First-principles data

Task: estimate the DFT-r2SCAN result for Co1 Ir1 V6 (Pm-3, No. 200).
Answer: D_calc 8.945 g cm⁻³, mean nearest-neighbor separation 2.386 Å, cell parameter a 4.693 Å and average of the 12 shortest interatomic distances from the Co site 2.615 Å

Task: estimate the PET-OMAD-S (machine-learned potential) result for MgCdSeS (Pmm2) (-0.75% biaxial strain in the (001) plane).
Answer: strain-induced change in total energy 0.945 meV atom⁻¹ and average in-plane stress (tensile positive) -1.016 GPa

Q: What does DFT-r2SCAN give for In1 Re1 (P6/mmm, No. 191)?
A: The average DOS within approximately ±0.2 eV of the Fermi level is 0.353 states/eV per atom.

Task: estimate the LDA+SOC result for Al2 Mo5 Ru1 (P-4m2, No. 115) (remark: doubtful: it includes the strain energy of another functional's geometry).
Answer: E_form -0.22 eV atom⁻¹

Q: What does PET-OMat-S (machine-learned potential) give for Al6 Hf1 Y1 (P-6m2, No. 187)?
A: The E_form is -0.36 eV atom⁻¹.

Q: What does CAM-B3LYP give for Al1 Ga2 K3 O6 (C2/m, No. 12)?
A: The calculated direct gap E_g,dir is 8.801 eV.

Task: estimate the PET-OMat-S (machine-learned potential) result for Cu1 Sb1 Sn2 (R-3m, No. 166).
Answer: E_form 0.10 eV atom⁻¹

Q: What does SG4 give for Sc2InGaO6 (P-3m1) (-3% uniaxial strain along [0001], other dimensions held)?
A: The strain-induced change in total energy is 9.829 meV atom⁻¹ and the stress along the uniaxial loading direction (positive for tension) is -8.333 GPa.

Q: What does MS-B86bl give for cubic Laves phase GdNi2?
A: The average DOS within approximately ±0.2 eV of the Fermi level is 0.456 states/eV per atom and the max. atomic spin moment m_s is 6.872 μ_B.

Task: estimate the MACE-MPA-0 (machine-learned potential) result for Al1 Zn3 (R-3m, No. 166).
Answer: E_form 0.02 eV atom⁻¹

Task: estimate the DFT-PBEsol result for YSc5N4 (C2/m).
Answer: bulk modulus B 123 GPa

Q: What does AM05 give for Al1 O3 Pb1 (P-31m, No. 162) (+1% strain applied along the [11-20] axis)?
A: The calculated bandgap energy is 0.32 eV.

Q: What does PET-OMAD-S (machine-learned potential) give for Cd1 Mg2 O3 (P-3m1, No. 164)?
A: The C44 is 90.32 GPa, the Poisson's ratio (Voigt–Reuss–Hill average) is 0.240, the isotropic aggregate V_P is 7.080 km/s, the v_t (polycrystal) is 4.142 km/s and the elastic Debye temperature θ_D is 623.2 K.

Q: What does TM give for CdCN2 (R-3m) (+1.6% biaxial strain in the (11-20) plane)?
A: The strain-induced change in total energy is 3.620 meV atom⁻¹ and the average in-plane stress (tensile positive) is 2.873 GPa.

Q: What does DFT-r2SCAN give for As2 Be1 Ge2 Mg1 P2 (C2, No. 5)?
A: The volume per atom is 20.9 Å3/atom.

Task: estimate the DFT-HSE06 result for Au1 In1 Mg4 (I422, No. 97) (remark: without LO-TO splitting).
Answer: highest-frequency Γ mode without LO–TO splitting 260 cm^-1

Task: estimate the DD-PBE0 result for Ag2 Bi1 Cl6 Tl1 (R3, No. 146) (+3% biaxial strain parallel to (0001)).
Answer: calculated direct gap E_g,dir 4.909 eV

Q: What does DFT-r2SCAN give for Ag1 Rh1 S2 (P-3m1, No. 164)?
A: The min. optical phonon freq. at Γ (imag. as negative) is 30.40 cm^-1.

Task: estimate the TM result for Ge1 N4 Si1 Zn2 (I-42m, No. 121).
Answer: harmonic mean of the directional hole effective masses 1.259 m_e

Q: What does HLE17 give for SbO2At (Cmcm)?
A: The average DOS within approximately ±0.2 eV of the Fermi level is 0.595 states/eV per atom.

Q: What does HISS give for YAlO3 (Pnma)?
A: The calculated direct gap E_g,dir is 8.297 eV.

Task: estimate the DFT-r2SCAN result for Ga7P2AsSb4 (R3m).
Answer: cell parameter a 4.158 Å, lattice parameter c 71.38 Å, D_calc 5.182 g cm⁻³ and mean nearest-neighbor separation 2.486 Å

Task: estimate the DFT-r2SCAN result for Ba1 Br6 K2 Mn1 (P-3m1, No. 164).
Answer: E_form -1.96 eV atom⁻¹

Task: estimate the DFT-r2SCAN result for As1 Ca2 Hg1 N1 (P4/mmm, No. 123).
Answer: min. optical phonon freq. at Γ (imag. as negative) 11.04 cm^-1